First-principles data

According to GGA-PBEsol, HgZn2SeTe2 (P3m1, no. 156) ((10-10)-plane biaxial strain: +3%) has a lowest optical phonon frequency at Γ (imaginary shown as negative) of 28.80 1/cm.
At the MACE-MPA-0 (machine-learned potential) level, IrCu5Al6 (Pmmm) shows a lowest optical phonon frequency at Γ (imaginary shown as negative) of 69.78 1/cm.
According to PET-MAD-S 1.6 (machine-learned potential), δ-tungsten mononitride has a lowest optical phonon frequency at Γ (imaginary shown as negative) of 399.8 1/cm.
At the GGA-PBE level, Na3As (sodium arsenide) (P63/mmc, no. 194) shows a lowest optical phonon frequency at Γ (imaginary shown as negative) of 61.77 1/cm.
According to GGA-PBEsol, ZrTa2 (Fd-3m) has a lowest optical phonon frequency at Γ (imaginary shown as negative) of 50.54 1/cm.
According to Tersoff (force field), Si5C3 (P-43m, no. 215) ((001)-plane biaxial strain: +3%) has a lowest optical phonon frequency at Γ (imaginary shown as negative) of 300.3 1/cm.
According to GGA-PBEsol, Cs2PtC2 (P-3m1, no. 164) has a lowest optical phonon frequency at Γ (imaginary shown as negative) of 26.61 1/cm.
At the MACE-MPA-0+D3(BJ) (machine-learned potential) level, CdZnSSe (P3m1, no. 156) (P = 6 GPa) shows a lowest optical phonon frequency at Γ (imaginary shown as negative) of 38.16 1/cm.
According to PET-MAD-S 1.6 (machine-learned potential), B2 MgSc (under uniaxial strain of -1% in the [110] direction) has a lowest optical phonon frequency at Γ (imaginary shown as negative) of 273.0 1/cm.
At the GGA-PBE level, CsBa2AsCl2 (P-6m2, no. 187) (under uniaxial strain of +0.75% in the [11-20] direction) shows a lowest optical phonon frequency at Γ (imaginary shown as negative) of 23.40 1/cm.
According to GFN1-xTB (tight binding), Sn4Ge7Si (P3m1, no. 156) has a lowest optical phonon frequency at Γ (imaginary shown as negative) of 21.59 1/cm.
At the PET-OMat-S (machine-learned potential) level, NbPt2Ta3 (Pmc21) shows a lowest optical phonon frequency at Γ (imaginary shown as negative) of 39.67 1/cm.
According to GGA-PBEsol, GaAl2As3 (P3m1) (+2.4% biaxial strain in the (0001) plane, other dimensions held) has a lowest optical phonon frequency at Γ (imaginary shown as negative) of 59.79 1/cm.
At the PET-OMat-S (machine-learned potential) level, ZnAl2 (P-3m1, no. 164) shows a lowest optical phonon frequency at Γ (imaginary shown as negative) of 94.35 1/cm.
At the GGA-PBEsol level, InBiF4 (Cmmm, no. 65) shows a lowest optical phonon frequency at Γ (imaginary shown as negative) of -63.61 1/cm.
At the rev-vdW-DF2 level, NbWMo2S8 (Pmm2, no. 25) shows a lowest optical phonon frequency at Γ (imaginary shown as negative) of 31.32 1/cm.
At the GGA-PBE level, tetragonal yttrium oxychloride (P4/nmm, no. 129) (applied [001]–[100] shear of +2.25%) shows a lowest optical phonon frequency at Γ (imaginary shown as negative) of 82.88 1/cm, a mean electronic dielectric constant ε∞ of 4.257 and an orientationally averaged refractive index in the long-wavelength limit of 2.063.
According to DFT-LDA, rock-salt InN (Fm-3m) (+1.5% uniaxial strain along [001], other dimensions held) has a lowest optical phonon frequency at Γ (imaginary shown as negative) of 217.8 1/cm.
At the EAM (force field) level, hcp Ag (P63/mmc) (-0.75% biaxial strain in the (0001) plane) shows a lowest optical phonon frequency at Γ (imaginary shown as negative) of 76.50 1/cm.
According to PET-OMAD-S (machine-learned potential), In2Ga3P5 (R3m, no. 160) (P = 6 GPa) has a lowest optical phonon frequency at Γ (imaginary shown as negative) of 34.89 1/cm.
According to vdW-DF-C09, Au3Cd (Pm-3m, no. 221) (P = 12 GPa) has a lowest optical phonon frequency at Γ (imaginary shown as negative) of 101.2 1/cm.
At the PBE+D3(BJ) level, Al2Se2ClBr (Pmm2, no. 25) ((001)-plane biaxial strain: +1.2%) shows a lowest optical phonon frequency at Γ (imaginary shown as negative) of 68.37 1/cm, a mean electronic dielectric constant ε∞ of 5.633 and an orientationally averaged refractive index in the long-wavelength limit of 2.373.
According to PET-MAD-S 1.6 (machine-learned potential), CdZnTe2 (R3m) has a lowest optical phonon frequency at Γ (imaginary shown as negative) of 38.16 1/cm.
According to MACE-MPA-0 (machine-learned potential), Sr2SnZrS2O4 (I4/m) has a lowest optical phonon frequency at Γ (imaginary shown as negative) of -134.9 1/cm.